Calculations on the N_{O} defect (site 3 of 5) in Ba2SrTi3O9 in Amm2 (11.1% N) with DFT-PBEsol yield a net spin magnetisation per cell of 1 Bohr magnetons and a largest atomic spin magnetic moment of 0.497 Bohr magnetons.